{"compound": "Nb3Pd2", "space_group": "I4/mmm, tetragonal", "system": "+1.5% isotropic strain within the (001) plane", "method": "DFT (r2SCAN)", "relative change in the (001) interplanar spacing [%]": -1.152}
{"compound": "CaIrSn", "space_group": "P4/nmm, tetragonal", "system": "-1.5% isotropic strain within the (001) plane", "method": "DFT (r2SCAN)", "relative change in the (001) interplanar spacing [%]": 1.072}
{"compound": "GaAl2N3", "space_group": "I4/mmm, tetragonal", "system": "-1.6% isotropic strain within the (001) plane", "method": "DFT (r2SCAN)", "relative change in the (001) interplanar spacing [%]": 1.448}
{"compound": "Co3CuAl2", "space_group": "P4mm", "system": "+1.5% biaxial strain in the (001) plane", "method": "DFT (PBEsol)", "relative change in the (001) interplanar spacing [%]": -2.118}
{"compound": "SnSi2", "space_group": "I-4m2, tetragonal", "system": "-1% isotropic strain within the (001) plane", "method": "DFT (r2SCAN)", "relative change in the (001) interplanar spacing [%]": 0.793}
{"compound": "NaLiCdTiO4", "space_group": "I-4, tetragonal", "system": "-3% isotropic strain within the (001) plane", "method": "DFT (r2SCAN)", "relative change in the (001) interplanar spacing [%]": 5.468}
{"compound": "Pb4CGe3", "space_group": "P-4m2, tetragonal", "system": "-3% isotropic strain within the (001) plane", "method": "DFT (r2SCAN)", "relative change in the (001) interplanar spacing [%]": 3.518}
{"compound": "WNi6Zn", "space_group": "P4/mmm, tetragonal", "system": "+1% isotropic strain within the (001) plane", "method": "DFT (r2SCAN)", "relative change in the (001) interplanar spacing [%]": -1.170}
{"compound": "Si2CGe", "space_group": "I-42d, tetragonal", "system": "-1.5% isotropic strain within the (001) plane", "method": "DFT (r2SCAN)", "relative change in the (001) interplanar spacing [%]": 1.116}
{"compound": "InGaAl2N4", "space_group": "P-42m", "system": "+1% biaxial strain in the (001) plane", "method": "DFT (r2SCAN)", "relative change in the (001) interplanar spacing [%]": -1.151}
{"compound": "Ga2AsSb", "space_group": "P-4m2", "system": "+0.75% biaxial strain in the (001) plane", "method": "DFT (r2SCAN)", "relative change in the (001) interplanar spacing [%]": -0.658}
{"compound": "La3RuZn2", "space_group": "P4/mmm, tetragonal", "system": "-2.4% isotropic strain within the (001) plane", "method": "DFT (r2SCAN)", "relative change in the (001) interplanar spacing [%]": 3.102}